First-principles data

Task: estimate the rVV10 result for a 2D sheet of MoSTe (Cm) (number of layers: 2) (remark: doubtful).
Answer: conduction-band effective mass 0.89 mₑ

Task: estimate the MACE-MPA-0 (machine-learned potential) result for the point defect V_Ga[0] (site 2 of 3) in ordered In0.25Ga0.75Te0.5S0.5 (P3m1) (32 atoms per supercell, pure elements as reference) (remark: doubtful: it includes the strain energy of another functional's geometry).
Answer: E_form 2.14 eV

Q: What does PET-OMat-S (machine-learned potential) give for the point defect Ga_P[0] (site 2 of 3) in ordered In0.6Ga0.4P0.6As0.4 (Imm2) (30 atoms per supercell, pure elements as reference)?
A: The E_form is 1.92 eV.

Q: What does DFT-PBE give for ordered Zr0.5Ti0.5N(110) (P4/mmm) (thickness t = 4.5 Å)?
A: The surface energy σ is 1.28 J m⁻².

Q: What does PET-MAD-S 1.6 (machine-learned potential) give for Ag6BiIn8Sb (Cm)?
A: The bulk elastic modulus is 49 GPa.

Task: estimate the DFT-PBEsol result for HfMoP2(010) (Imm2) (thickness t = 6.8 Å).
Answer: average DOS within approximately ±0.2 eV of the Fermi level 0.654 states/eV per atom

Task: estimate the PET-OMAD-S+D3(BJ) (machine-learned potential) result for ordered Ga0.5Al0.5N(100) (Pmn21) (thickness t = 7.9 Å).
Answer: surface energy σ 2.54 J m⁻²

Q: What does revPBE give for Al2C2TiV3(11-20) (P3m1) (thickness t = 7.3 Å)?
A: The electron work function is 3.16 eV.

Task: estimate the PW91 result for ordered Al0.5Ga1.5BP3 (Pm).
Answer: conduction-band effective mass 0.49 mₑ

Task: estimate the DFT-PBEsol result for the point defect F_i[0] in AgF2H (R-3m) (52 atoms per supercell, pure elements as reference) (remark: doubtful: it includes the strain energy of another functional's geometry).
Answer: E_form -0.99 eV

Task: estimate the PET-OMat-S+D3(BJ) (machine-learned potential) result for Cs3KAg4Ti2Te8 (Amm2).
Answer: polycrystalline transverse sound velocity 1.412 km s⁻¹ and elastic-constant Debye temperature T_D 145.2 K

Q: What does r²SCAN+D3(BJ) give for a 2D sheet of ordered W0.5Mo0.5STe (Cm) (1L)?
A: The mean nearest-neighbour (NN) spacing is 2.513 Å, the distance between the outermost atomic planes is 3.369 Å, the cell length a is 3.350 Å and the cell length b is 5.805 Å.